Ra4Te3Se in Cmmm by r²SCAN+rVV10 -> electron occupation of the 5s subshell per tellurium atom 1.9, occupied Te 5s band center relative to the valence band maximum -9.16 eV, electron occupation of the 5p subshell per tellurium atom 5.4, occupied Te 5p band center relative to the valence band maximum -0.79 eV, electron occupation of the 4p subshell per selenium atom 5.5, occupied Se 4p band center relative to the valence band maximum -0.97 eV
VFe3Rh4 in #51 by r²SCAN -> electron occupation of the 3d subshell per vanadium atom 3.7, centre of gravity of the occupied V 3d states with respect to the Fermi energy -2.42 eV, electron occupation of the 3d subshell per iron atom 6.4, centre of gravity of the occupied Fe 3d states with respect to the Fermi energy -3.87 eV, electron occupation of the 4d subshell per rhodium atom 8.4, centre of gravity of the occupied Rh 4d states with respect to the Fermi energy -3.30 eV
FrIrO3 in #194 by r²SCAN -> ΔHf -1.15 eV/atom
W2OF8 in #1 by r²SCAN+U+rVV10 -> atomic volume 13.2 Å³/atom
oxygen difluoride in #62 by r²SCAN+rVV10 -> pressure derivative of the band gap -156 meV/GPa, calculated band gap volume deformation potential 1.56 eV, calculated direct band gap deformation potential ∂Eg,dir/∂ln V 1.44 eV, bulk modulus B 10.0 GPa
La4NbN5 in I4 by r²SCAN -> wavelength of the dip in reflectivity 640 nm, reflectance at the local minimum of the reflection spectrum 12 %
BaCaMg2Pd in P4/mmm by r²SCAN -> bandwidth of hyperbolic dispersion 0.00 eV, mean imaginary part of the interband dielectric function from 800 to 2500 nm 19
Ba2ZnIn4Ge3 in #115 by r²SCAN -> atomic volume 26.7 Å³/atom